Simulation summary

Crystal	Space group	Case	Functional	Remark	E_f [eV]
antimony selenoiodide	Pnma	neutral fluorine in an interstitial position (F_{i}), 24-atom supercell, referenced to the pure elements	PBE+D3(BJ)	-	-1.4
ordered AlP0.2As0.8	R3m	neutral antisite phosphorus on the arsenic sublattice (P_{As}) (site 3 of 4), 40-atom supercell, referenced to the pure elements	SCAN	doubtful: it includes the strain energy of another functional's geometry	-0.3
ordered Si0.5Ge2.5N4	R-3m	neutral nitrogen vacancy (V_{N}) (next to 3 Ge and 1 Si), 28-atom supercell, referenced to the pure elements	DFT (PBEsol)	-	2.6
ZrVSe4	Pc	neutral selenium vacancy (Vac_{Se}) (site 4 of 4), 24-atom supercell, referenced to the pure elements	PET-OMat-S (machine-learned potential)	-	0.9
LaTaO4	C2/c	neutral Li interstitial, 24-atom cell, from the pure elements	DFT (r2SCAN)	doubtful: it includes the strain energy of another functional's geometry	1.0
AlB2-type yttrium diboride	-	neutral oxygen in an interstitial position (O_{i}), 24-atom simulation cell, Y-rich chemical potentials	DFT (PBE)	-	-2.0
thortveitite-type YDS	-	neutral oxygen vacancy (V_{O}) (site 2 of 3), 33-atom supercell, referenced to the pure elements	PW91	doubtful: it includes the strain energy of another functional's geometry	5.5
gamma-magnesium orthogermanate	-	neutral oxygen vacancy (V_{O}), 28-atom supercell, referenced to the pure elements	MS2	doubtful: it includes the strain energy of another functional's geometry	4.6
MgAl2	I4/mmm	neutral aluminum vacancy (V_{Al}), 27-atom simulation cell, Mg-rich chemical potentials	revTPSS	doubtful: it includes the strain energy of another functional's geometry	0.9
Zr6PtGa2	P-62m	neutral zirconium vacancy (V_{Zr}) (14-fold site), 27-atom supercell, referenced to the pure elements	PET-OMat-S (machine-learned potential)	-	2.1
Hg	P6/mmm	neutral Hg vacancy (14-fold site), 27-atom cell, from the pure elements	DFT-LDA	doubtful: it includes the strain energy of another functional's geometry	0.4
ordered Ge1.5Si1.5N4	Cc	neutral nitrogen vacancy (V_{N}) (site 8 of 8), 28-atom supercell, referenced to the pure elements	DFT (PBE)	-	4.1
TaSnSe4	P-3m1	neutral Se vacancy (next to 3 Ta), 24-atom cell, from the pure elements	PET-OMat-S (machine-learned potential)	doubtful: it includes the strain energy of another functional's geometry	2.2
gray tin (tin)	-	neutral copper in an interstitial position (Cu_{i}), 32-atom supercell, referenced to the pure elements	r2SCAN+D3(BJ)-ATM	doubtful	1.6
Ge3SiO8	Immm	neutral O vacancy (site 3 of 3), 36-atom cell, from the pure elements	DFT (PBE)	-	4.3
ditungsten boride	I4/mcm	neutral hydrogen in an interstitial position (H_{i}), 24-atom supercell at -2% equibiaxial strain parallel to (001), B-rich growth conditions	DFT (PBE)	-	0.9